With r²SCAN+U, we obtain for CrAlGa2O6 (space group No. 146) an average spin moment per Cr atom including induced moments of 3 Bohr magnetons.
Calculations on Hf5S8 (space group No. 12) with DFT-r2SCAN yield a shear elastic modulus of 46.4 GPa, a Young's modulus of 116 GPa, a Poisson's ratio ν of 0.25, a calculated density of 7.04 g/cm³, a bulk modulus (K) of 75.9 GPa and a Ranganathan–Ostoja-Starzewski anisotropy index of 0.19.
Calculations on Au2Ca4Ge (space group No. 166) with DFT-r2SCAN yield a mean atoms-in-molecules (AIM) basin volume for Ca of 15.6 Å^3, a mean atoms-in-molecules (AIM) basin volume for Au of 44.7 Å^3 and a mean atoms-in-molecules (AIM) basin volume for Ge of 34.4 Å^3.
With DFT-r2SCAN, we obtain for Rh5ZnS8 (space group No. 216) a mean atoms-in-molecules (AIM) basin volume for Zn of 13.8 Å^3, a mean atoms-in-molecules (AIM) basin volume for Rh of 15.0 Å^3 and a mean atoms-in-molecules (AIM) basin volume for S of 19.4 Å^3.
Calculations on Tl2HgGeTe4 (space group I-42m) with r²SCAN+rVV10 shifted to the HSE06 gap yield a n(0) of 3.70, an optical permittivity ε_opt of 13.7, a n(589 nm) of 4.01, a birefringence Δn at long wavelengths of 0.171, a double refraction for 589 nm light of 0.863 and a direct absorption onset at α = 1 μm⁻¹ of 0.88 eV.
With DFT-r2SCAN, we obtain for IrZr6Ge2 (space group No. 189) a Ge-site Vzz of 4.69 ×10²¹ V/m², a (Vxx − Vyy)/Vzz at the Ge site of 0.00, an unsigned quadrupole coupling constant (QCC) of Ge of 22.2 MHz and a Ge NQR frequency ν_NQR (highest line) of 3.71 MHz.
Calculations on Rh2Ce3Si2 (space group No. 57) with DFT-r2SCAN yield an average Bader charge of Ce of 1.28 e, an average Bader charge of Rh of -1.14 e and an average Bader charge of Si of -0.78 e.
Calculations on Pd5Ti4 (space group No. 193) with DFT-r2SCAN yield an E_f of -0.5 eV/atom.
With r²SCAN+U, we obtain for Co3NiBaO8 (space group No. 166) an effective mass of electrons in the (001) plane of 0.83 m0.
Calculations on Mn4Ni2Zn3O12 (space group No. 15) with r²SCAN+U yield a per-atom electron population of the occupied Zn(3d) states of 9.9, a barycentre of the filled part of the Zn 3d band referenced to the valence band edge Ev of -5.68 eV, a per-atom electron population of the occupied Ni(3d) states of 8.2, a barycentre of the filled part of the Ni 3d band referenced to the valence band edge Ev of -3.18 eV, a per-atom electron population of the occupied Mn(3d) states of 4.8 and a barycentre of the filled part of the Mn 3d band referenced to the valence band edge Ev of -4.58 eV.
With r²SCAN+rVV10, we obtain for CaMo2O5(SeO3)2 (space group P-1) a hole effective mass at 19° from the normal to the ab plane of 2.1 m0, a hole mass mh at 20° off the b-axis of 2.8 m0 and a valence-band hole effective mass at an angle of 8° to the reciprocal axis a* of 7.7 m0.
Calculations on CoMgLa (space group No. 63) with DFT-r2SCAN yield a mean atoms-in-molecules (AIM) basin volume for La of 25.6 Å^3, a mean atoms-in-molecules (AIM) basin volume for Mg of 24.7 Å^3 and a mean atoms-in-molecules (AIM) basin volume for Co of 22.9 Å^3.
Calculations on YbAl3(BO3)4 (space group R32) with DFT-r2SCAN yield a net magnetic moment μ of 0.1 μB per atom.
Calculations on Pt2Rh3Fe3 (space group No. 47) with DFT-r2SCAN yield a net magnetization of 0.34 T and a spin polarization of the density of states at the Fermi level of 7 %.
With DFT-r2SCAN, we obtain for VBiCaO5 (space group No. 14) an E above hull of 28 meV per atom, a cohesive energy per atom of 5.40 eV/atom, a calculated density of 4.89 g/cm³ and an E_form (SOC) of -2.438 eV/atom.
With r²SCAN+rVV10, we obtain for Pa2YNa3Se6 (space group No. 12) a minimum Y–Se interatomic distance of 2.88 Å, a minimum Pa–Se interatomic distance of 2.91 Å and a minimum Na–Se interatomic distance of 2.97 Å.